Measurements on unstrained ZnS (cubic, F-43m) find an electron mobility of 165 cm²/(V s) (300 K). Measurements on unstrained ZnS (phase not stated) find a hole mobility of 10 cm²/(V s) (300 K, high purity). We ran PBEsol on HSE06 bands+SOC on wurtzite ZnS (+0.8% uniaxial strain along [0001]) and found that its orientation-averaged electron mobility at room temperature is 456.1 cm²/Vs, its electron mobility μe in the loading direction at room temperature is 482.0 cm²/Vs, its mean electron mobility transverse to the applied stress at room temperature is 443.2 cm²/Vs, its one-third of the trace of the hole mobility tensor at room temperature is 41.27 cm²/Vs, its hole mobility parallel to the applied stress at room temperature is 30.03 cm²/Vs and its μp (⊥ stress, avg., 300 K) is 46.88 cm²/Vs.